Computed values

With r2SCAN with semicore states, we obtain for a Ga atom (bonded to 4 O at 1.82 to 1.95 Å) in amorphous In-Ga oxide (In:Ga = 1:1) (defect-free, quenched sample 8) (remark: such values missed their lab check; a learned potential made the glass) a quadrupole interaction constant C_Q of the ⁷¹Ga nucleus of 15.7 MHz.
With r2SCAN+rVV10, we obtain for a 5-atom Mg cluster on α-cristobalite SiO2(101) with 4.9 single silanols per nm² (unreacted with the surface) (remark: this method missed its lab check; may include a change of the surface itself) an energy of the heaped or upright form relative to the flat-lying form of -0.84 eV.
With HSE06 on r2SCAN geometries, we obtain for substitutional Si_(1−x)Be_x (Fd-3m, x = 3.12%, [Be] = 1.5×10²¹ cm⁻³) (periodic dopants in the neutral charge state, lattice vectors of the r2SCAN-relaxed undoped host, spin-orbit effects omitted) (remark: not checked against measurements) a carrier group velocity at the Fermi surface divided by that of the pristine host band, corrected for the array's zone folding of 1.01, a Fermi-surface spectral weight of the unfolded band of 75 %, a Be-projected weight of the band at E_F of 4.9 % and a projected weight of the undoped band on the atom to be replaced, at the Fermi surface of 3.1 %.
With optB88-vdW//rev-vdW-DF2, we obtain for Ta(CH3)3Cl2 adsorbed on Si-terminated TaSi2(10-12) precovered with 3.9 N(CH3)2 per nm² (1.53 nm² cell) (remark: the same calculation in rev-vdW-DF2 missed its lab check on clean surfaces; it binds differently on the clean surface) a weakening of adsorption relative to the clean surface (positive if weaker) of 0.41 eV.